First-principles data

AgAl$_9$P$_4$Se$_8$ (C2, #5) was studied in derived from HSE06, and from the study of doping limits (r2SCAN, against HSE06's band edges), where its doping-limit window width equals 0.76 eV. 1T-HfTe$_2$ (P$\bar{3}$m1, #164) was studied in r2SCAN+rVV10, where its area-normalized exfoliation energy equals 20.1 meV Å⁻² and its exfoliation energy E$_{exf}$ (dispersion term omitted) equals 4.7 meV Å⁻². The (001) surface of Ti11Ta7Sn9C12 (Cm) was studied in r2SCAN, where its surface energy per unit area equals 0.49 J/m². Within r2SCAN, ThZr$_2$Te (P4$_2$/n, #86) is found to have a net magnetic moment μ of 0.00 μB per atom. the FeB (101) surface (Cmcm, #63) (slab: large) was studied in RPBE, where its RPBE adsorption energy of O equals -0.35 eV. Within r2SCAN+rVV10, the Bi$_3$B$_4$Br$_5$ (3$\bar{2}$$\bar{1}$2) surface (R3, #146) (remark: perhaps lowered by a distortion) is found to have a surface energy per unit area of 0.22 J/m². LaFeOsSi$_2$ (I$\bar{4}$m2, #119) was studied in r2SCAN, where its largest atomic magnetic moment equals 2.33 Bohr magnetons, its μ$_{0M}$ equals 0.00 T, its spin polarization ratio at the Fermi energy (absolute value) equals 0.00 % and its ferromagnetic stabilization energy relative to the lowest competing magnetic order equals -63 meV per magnetic atom. Co$_6$GaAlB$_6$ (Cmcm, #63) was studied in r2SCAN (remark: the magnetic order is undecided), where its largest atomic magnetic moment equals 0.41 Bohr magnetons, its μ$_{0M}$ equals 0.00 T, its spin polarization ratio at the Fermi energy (absolute value) equals 0.00 % and its ferromagnetic stabilization energy relative to the lowest competing magnetic order equals 0.0 meV per magnetic atom. Within r2SCAN, NaAlTe2 (I4/mcm) is found to have a volume of 29.4 Å³ per atom. In experiments on Al2Te3 (hexagonal, P63mc), the band gap is 2.2 eV. In experiments on Al2Te3 (phase not stated), the band gap is 2.5 eV. Within HSE06, Al$_2$Te$_3$ (Cmc2$_1$, #36) is found to have a calculated E$_g$ (direct) of 2.55 eV and a calculated band gap in the presence of spin-orbit coupling of 2.08 eV. the Ca$_2$LaYGa$_2$O$_8$ (001) surface (Pmc2$_1$, #26) was studied in r2SCAN, where its surface energy per unit area equals 1.36 J/m². Within PBEsol, the MgAuIn (331) surface (F$\bar{4}$3m, #216) is found to have a surface energy per unit area of 0.88 J/m².